Simulation summary

gas-phase ion-pair formation e⁻ + C5Me5 → C9H12⁺ (SMILES CC1=C(C)C(C)=C(C)[C]1) + CH3⁻ + e⁻, parent molecule: pentamethylcyclopentadienyl radical / ωB97M-V//ωB97X-D3(BJ) (remark: not checked against measurements; a ground state's spin is unsure) / thermochemical threshold energy at 0 K 11.67 eV
the gas-phase reaction GeH3(NHMe) → GeH2 + MeNH2 / transition-state theory on r2SCAN-D4//PBE0-D3(BJ) (remark: not checked against measurements) / log10 of the high-pressure rate constant in s⁻¹ (200 °C) -10.0 / log10 of the high-pressure rate constant in s⁻¹ (300 °C) -5.9 / log10 of the high-pressure rate constant in s⁻¹ (400 °C) -3.0
vacancy–hydrogen complex with two H in one V_O in low-density amorphous InGaZnO₄ (5.24 g/cm³), Fermi level at the conduction band minimum, against ½O2 and ½H2 / hybrid DFT (HSE06) (remark: a learned potential made the glass; not checked against measurements) / standard deviation over sites of the formation energy (charge +2) 0.25 eV / standard deviation over sites of the formation energy (charge 0) 0.30 eV
Hf₀.₅Zr₀.₅O₂ + 6.25 at.% Sc (cation basis), orthorhombic Pbca, antipolar, with 1.56% of O sites empty to balance the dopant charge, clamped to the polar phase's (001) plane at 0% biaxial strain, in its own lowest orientation, one quasi-random Hf15Zr15Sc2O63 cell / r2SCAN+rVV10 / volume per cation site 33.16 Å³ / mean in-plane stress (positive if tensile) -1.1 GPa
interstitial O in amorphous Ga-Zn-O with an Ga/Zn atomic ratio of 5/1, at a site where it rests at charge 0 as a peroxide ion, with O bonded to Ga at 1.87 Å, and O bonded to Ga at 1.87 Å, Ga at 2.11 Å / hybrid DFT (HSE06) (remark: a learned potential made the glass; not checked against measurements, and a related check on crystals missed; a single hole may be bound too weakly; one site in one model; includes a lasting rearrangement of the glass) / transition level below conduction band (0/-1) 1.53 eV / transition level below conduction band (-1/-2) 2.27 eV / transition level above valence band (0/-1) 2.10 eV / transition level above valence band (-1/-2) 1.35 eV
zinc blende AlAs, Cu interstitial (Cuᵢ), charge +1 / DFT (r2SCAN) / on-site force constant of Cu (in any direction) 2.4 eV/Å²
ferroelectric orthorhombic HfO₂, Si incorporated on the Hf sublattice (Si_Hf), charge -1, spin 1/2, about C1 symmetry, nucleus: O with 1 Si at 1.70 Å and 2 Hf at 2.09 to 2.24 Å, 1.7 Å from the atom with the most spin / DD-PBE0 on HSE06 geometries (remark: the electron may be partly the host's own; the sign means little, as η is near 1) / quadrupole coupling eQVzz/h of ¹⁷O -3.50 MHz
clean Si(001)-(2×1), reaction SiH2Cl2(g) → SiHCl2* + H* (dissociative adsorption) at facing atoms of two dimer rows (bare Si and bare Si), 2.36 nm² cell / transition-state theory on r2SCAN+rVV10 (remark: this method missed its lab check on barriers; a state with two lone dangling bonds may have a lower, spin-polarized form) / log10 of the rate of crossing the barrier in s⁻¹ (from the gas at 1 Torr, per free site, 400 °C) 3.0 / log10 of the rate of crossing the barrier in s⁻¹ (from the gas at 1 Torr, per free site, 600 °C) 2.6 / log10 of the rate of crossing the barrier in s⁻¹ (from the gas at 1 Torr, per free site, 800 °C) 2.4 / log10 of the rate of crossing the barrier in s⁻¹ (from the gas at 1 Torr, per free site, 1000 °C) 2.2 / log10 of the rate constant of crossing the barrier in s⁻¹ (from the adsorbed state, 400 °C) 11.6 / log10 of the rate constant of crossing the barrier in s⁻¹ (from the adsorbed state, 600 °C) 11.7
cleavage of the Y–O bond by aqueous F⁻ in the YCl₂(H₂O)-OY(OH)₂(H₂O) cluster model of Y₂O₃, 3 further explicit waters, etchant at 1 mol/L, a path on which the metal first binds the new group / B3LYP-D4/C-PCM (remark: this method missed its lab check; the metal has fewer neighbors than in many solids, so may react far more easily than its film; the metal may hold too few waters; ωB97M-V's barriers on metals are below measured ones; forms with a further bridge, which can be much lower, were left out) / Gibbs energy rise at 25 °C (between the two points that set ωB97M-V's barrier) 46.0 kJ/mol
a 3-atom Al cluster on bare β-Si3N4(0001), unreacted with the surface / r2SCAN+rVV10 (remark: this method missed its lab check; the surface is metastable, as it has a lower form) / energy of the heaped or upright form less the flat-lying form 2.75 eV
O vacancy holding two H in amorphous In-Ga-Zn oxide (In:Ga:Zn = 2:1:2), mean over sites / HSE06 + transition-state theory with r2SCAN prefactors (remark: a learned potential made the glass; not checked against measurements; a larger cell would probably lower r2SCAN's barrier at some sites) / log10 of the lowest-barrier hop's rate per second (charge 0, from two H on metals to one H on metal and a hydroxyl, at 100 °C) -2.4 / log10 of the lowest-barrier hop's rate per second (charge 0, from two H on metals to one H on metal and a hydroxyl, at 250 °C) 2.0 / log10 of the lowest-barrier hop's rate per second (charge 0, from two H on metals to one H on metal and a hydroxyl, at 400 °C) 4.6
Hf₃Ir₅B₂ (No. 127), r2SCAN structure / LAK / ballistic conductance per area (across the (001) plane) 0.909 ×10¹⁵ S/m² / ballistic conductance per area (across the (100) plane) 0.0648 ×10¹⁵ S/m² / ballistic conductance per area (across the (110) plane) 0.0628 ×10¹⁵ S/m² / ballistic conductance per area (across the (101) plane) 0.854 ×10¹⁵ S/m² / ballistic conductance per area (across the (111) plane) 0.808 ×10¹⁵ S/m²
[Cu(C₂H₇NO)₂]⁺ in aqueous solution, linear, singlet, ligand bound by 2 amine N, protonated at alcohol O ×2; ligand, in any protonation state: ethanolamine / B3LYP-D4/C-PCM with no outer waters / bond length from Cu to the ligand's amine N 1.941 Å
Si₃Ge (P-4m2) doped with gallium to 2.5×10²⁰ cm⁻³ (2.08% of the germanium sites), ordered alloy, periodic array of neutral dopants, at the undoped r2SCAN lattice, no spin-orbit coupling / TASK on r2SCAN geometries (remark: not checked against measurements) / band velocity relative to the undoped band's (corrected for the array's band folding, at the Fermi surface) 0.99 / spectral weight kept by the unfolded band (at the Fermi surface) 95 % / share of the band on Ga (at the Fermi surface) 2.2 % / share of the band on the replaced atom before doping (at the Fermi surface) 0.7 %
solid Ga(iPr-guan)2(NMe2), molecular crystal, space group P21/c, 4 formula units per primitive cell / rev-vdW-DF2 / density 1.188 g/cm³ / lattice constant along the unique axis 15.917 Å
zinc blende InP, Cu interstitial (Cuᵢ), charge +1 / hybrid DFT (HSE06) (remark: rough, as it relaxed to another structure than r2SCAN's; that move may be an artifact of one k-point) / distance from Cu to In (the 4th to 6th nearest In) 3.04 Å / stretching force constant between Cu and In (the 4th to 6th nearest In) 0.9 eV/Å²
α-cristobalite SiO₂(101) surface with 4.9 single silanol groups per nm², band of the wag of CH2 bonded to C and Si (one mode per cell) at the reacting site after the step O-H* + Si(nPr)Cl3 → O-Si(nPr)Cl2* + HCl, 1.6 nm² cell / DFT (PBEsol) (remark: not checked against measurements; the product may have lower forms) / infrared intensity (per cell, field normal to the surface) 8.8 km/mol
Ar + Se system (two neutral atoms in free space), lowest electronic state found, relative to the separate atoms / scalar-relativistic MP2 (remark: not checked against measurements) / interaction energy (0.9 Å apart) 172.5 eV / interaction energy (1 Å apart) 115.0 eV / interaction energy (1.1 Å apart) 75.91 eV / interaction energy (1.2 Å apart) 49.69 eV / interaction energy (1.3 Å apart) 32.44 eV / interaction energy (1.4 Å apart) 21.20 eV
monoclinic HfO₂(010) film with W(110) top and bottom electrodes and 5.6 × 10¹⁴ cm⁻² of extra oxygen, O atom (bonded to 2 Hf at 2.00 to 2.06 Å and 1 W at 2.01 Å; 1.9 Å into the monoclinic HfO2(010) from the electrode's outer plane) in a stack / DFT (r2SCAN) (remark: one small model of the interface) / Bader charge of O (ground state) -1.29 e / gain of electrons on the atom with a core hole (in the bands within about 1 eV of the Fermi level) -0.04
gas-phase dissociative ionization e⁻ + Al(EtCp)Me → Al(EtCp)⁺ + CH3 + 2 e⁻ / ωB97M-V//ωB97X-D3(BJ) (remark: not checked against measurements) / thermochemical threshold energy at 0 K 8.46 eV
reaction WO₂F(g) → WOF(g) + O(g) / ωB97M-V//ωB97X-D3(BJ) (remark: not checked against measurements) / bond dissociation energy at 0 K 7.03 eV
the aqueous conversion of [Cu(HS)(H2O)4]⁺ (square pyramidal, doublet) to [Cu(HS)(H2O)3]⁺ (square planar, doublet), balanced by liquid water; ligand, in any protonation state: sulfide / LC-ωPBE-D3(BJ)/SMD//B3LYP-D4 with no outer waters (remark: not checked against measurements) / standard Gibbs energy change at 25 °C 4.5 kJ/mol
homogeneous gas reaction in which WF₆ and SiH₂I₂ swap ligands to yield WF₅I and SiH₂FI / CCSD(T)//ωB97X-D3(BJ) (remark: not checked against measurements) / reaction enthalpy at 298 K -0.8 kJ/mol
Co on Mo's site in free-standing monolayer 2H-MoSe2 / hybrid DFT (HSE06) (remark: such values missed their lab check) / transition level above valence band (0/-1) 1.17 eV / transition level below conduction band (0/-1) 0.81 eV / transition level relative to the vacuum level (0/-1) -4.55 eV